Simulation summary

r²SCAN+rVV10 predicts that the etch step (*Ge)(*Si)GeF2 + HF(g) + H2O(g) → (*Ge)GeF3 + *SiH + H2O(g) (HF breaking the Ge-Si back bond, with H2O as the proton's relay; once the site has reacted with 1 HF) on H-terminated Si0.5Ge0.5(100)-(2×1) with one H per dimer atom (at the Ge initially bonded to F at 1.75 and 1.77 Å, Si at 2.39 Å and Ge at 2.43 Å, breaking its 2.39 Å bond, 1.22 nm² cell) (remark: one random arrangement of the alloy) has a bond length d_Ge–F in the product for the bond formed in the reaction of 1.75 Å and a bond length d_Si–H in the product for the bond formed in the reaction of 1.49 Å. rev-vdW-DF2 gives the band of the antisymmetric Si-C stretch of CH3 bonded to Si (mixed with the rock of CH3 bonded to Si; skeletal bend at Si bonded to two C and two N; the higher in wavenumber of 2 such; one mode per cell) at the reacting site after the step N-H* + SiMe2(NMe2)2 → N-SiMe2(NMe2)* + HNMe2 on β-Si3N4(0001) with 6.0 NH2 and 6.0 NH per nm² (1.5 nm² cell) (remark: such values missed their lab check in r2SCAN+rVV10; the product may have lower forms) a harmonic vibrational frequency of 765 cm-1. rev-vdW-DF2 predicts that an ordered monolayer of the amine C8H19N (R-NH2 → RNH2*, R = octyl) on unpassivated tetragonal W2N(001) slab with the β-Mo2N structure (packing density 3.64 molecules/nm², 2 per supercell) (remark: not checked against measurements; the uncoated surface has a lower, rebuilt form) has a monolayer formation energy per molecule from the uncoated substrate and the vapor (negative values favorable) of -1.99 eV and an areal reaction energy ΔE/A (uncoated surface and gas as reference, ΔE < 0 favorable) of -7.3 eV/nm². r²SCAN on HSE06 geometries gives Ca on Al's site next to Zr on Al's site in wurtzite AlN (P63mc) (charge +1, spin 1/2, about C1 symmetry, nucleus: Al with 4 N at 1.86 to 1.94 Å, 1.94 Å from the atom with the most spin) a ²⁷Al nuclear quadrupole coupling constant (NQCC) of 8.90 MHz and a spin density integrated over the atom's Voronoi cell of -0.002 electrons.